Calculated properties

C<sub>34</sub>H<sub>42</sub>N<sub>6</sub>NiS<sub>4</sub> (P-1) / PET-OMAD-S+D3(BJ) (machine-learned potential) (remark: without LO-TO splitting) / top zone-centre optical mode 3118 1/cm
CdMg5SSe5 (P3m1) / GGA-PBEsol (remark: without LO-TO splitting) / top zone-centre optical mode 362 1/cm
AlCuGaNi (F-43m) / HSE (remark: without LO-TO splitting) / top zone-centre optical mode 279 1/cm
ordered PbCd<sub>2</sub>S<sub>0.5</sub>Se<sub>2.5</sub> (P3m1) / PET-OMat-S (machine-learned potential) (remark: without LO-TO splitting) / top zone-centre optical mode 199 1/cm
Ag2Au2Sn (P3m1) / PET-MAD-S 1.6 (machine-learned potential) (remark: without LO-TO splitting) / top zone-centre optical mode 157 1/cm
PbInAlF6 (P312) / GGA-PBEsol (remark: without LO-TO splitting) / top zone-centre optical mode 541 1/cm
AgMn<sub>2</sub>Sc<sub>3</sub> (P4/mmm) / PET-OMat-S (machine-learned potential) (remark: without LO-TO splitting) / top zone-centre optical mode 222 1/cm
ordered Ti<sub>0.75</sub>Zr<sub>0.25</sub>Ru (C2/m) / GGA-PBEsol (remark: without LO-TO splitting) / top zone-centre optical mode 286 1/cm
ordered Sb<sub>1.5</sub>P<sub>1.5</sub>AsAl (R3m) / PET-OMAD-S (machine-learned potential) (remark: without LO-TO splitting) / top zone-centre optical mode 451 1/cm
hcp Ru (P63/mmc) / GGA-PBEsol (remark: without LO-TO splitting) / top zone-centre optical mode 267 1/cm
C8H32B6CrO2 (P21/c) / rVV10 (remark: not the ground state; without LO-TO splitting) / top zone-centre optical mode 3063 1/cm
As<sub>2</sub>O<sub>6</sub>Ra (P-31m) / PET-MAD-S 1.6 (machine-learned potential) (remark: without LO-TO splitting) / top zone-centre optical mode 711 1/cm